Calculated properties

We ran r2SCAN+rVV10+SOC on a substitutional gallium impurity at the aluminum site in ZrNiCuAl (F-43m, no. 216) (on 1 of 8 sublattice sites) and found that its DOS within ~0.4 eV of EF is 0.438 states/eV per atom.